Fe2Co3 (space group I4/mmm), (001) surface, 7.1 Å film by DFT-PBE -> surface energy 2.37 J/m2
ordered Hg$_{0.5}$Zn$_{0.5}$S (space group P3m1) by PET-MAD-S 1.6 (machine-learned potential) -> isotropic shear modulus μ (Hill approximation) 20.31 GPa, VRH-averaged elastic modulus E 54.99 GPa, elastic stiffness c11 85.69 GPa, elastic stiffness c12 48.63 GPa, elastic stiffness c13 44.81 GPa, elastic stiffness c33 122.1 GPa
Ti2ZrTaGe4Si4 (space group C222) by LAK -> DOS within ~0.4 eV of E$_{F}$ 0.260 states/eV per atom
SnSb$_{2}$S$_{2}$Te$_{2}$ (space group R$\bar{3}$m), (10$\bar{1}$1) surface plane, thickness t = 10.6 Å by DFT-r2SCAN -> CBM depth below vacuum 4.38 eV
B$_{8}$As$_{3}$PSb$_{4}$ (space group I$\bar{4}$m2) by MACE-MPA-0 (machine-learned potential) -> bulk modulus B$_{0}$ 133 GPa
ordered Zr$_{0.5}$Ti$_{0.5}$Si (space group Pmn2$_{1}$), (1 0 0) surface plane, thickness t = 3.7 Å by DFT (LDA) -> vacuum work function 4.26 eV
ordered W$_{0.5}$Mo$_{0.5}$O$_{3}$ (space group Pmc2$_{1}$) by rVV10 -> theoretical smallest direct gap 2.373 eV
ordered Sn$_{0.25}$Si$_{0.25}$Ge$_{0.5}$ (space group R3m), (11$\bar{2}$0) surface plane, H-terminated 8.4 Å slab by DFT-PBE -> ionization potential 4.58 eV
SnMgN$_{2}$ (space group R3m), (11$\bar{2}$0) surface plane, thickness t = 6.8 Å by DFT-PBEsol -> ionization potential 5.12 eV
MoN (space group P6$_{3}$/mmc), (10$\bar{1}$0) surface plane, thickness t = 7.4 Å by DFT-PBEsol -> average nearest-neighbor distance 2.102 Å, slab thickness between the outermost nuclei 6.259 Å, smallest interatomic separation 2.085 Å
CoB (space group Pnma), (0 0 1) surface plane, thickness t = 3.9 Å by DFT-PBE -> DOS within ~0.2 eV of E$_{F}$ 1.252 states/eV per atom
Ge$_{3}$Bi$_{3}$Sb$_{2}$AsSe$_{12}$, two-dimensional crystal by r2SCAN+rVV10 (remark: doubtful) -> CBM depth below vacuum 4.76 eV
Mo$_{3}$WS$_{6}$Te$_{2}$ (space group Pm) by PBE+D3(BJ) (remark: doubtful: the gap is so narrow that the bands may be inverted) -> electron effective mass m* 0.63 m₀
CsICl2 (space group R-3m), (11-20) surface, 12.0 Å film by HSE06@PBE -> ionization potential 6.47 eV
WSSe (space group Cm), two-dimensional crystal, 1 layer thick by optB88-vdW -> CBM depth below vacuum 3.81 eV
AlYO$_{3}$ (space group R$\bar{3}$c) by DFT (LDA) -> mass density 5.554 g/cc, average nearest-neighbor distance 1.940 Å, a 5.217 Å, lattice constant c 12.47 Å, average distance from Y to its 12 nearest neighbors 2.602 Å; vs measured: AlYO3 (perovskite, Pnma): density = 5.35 g/cm³ (from unit-cell volume)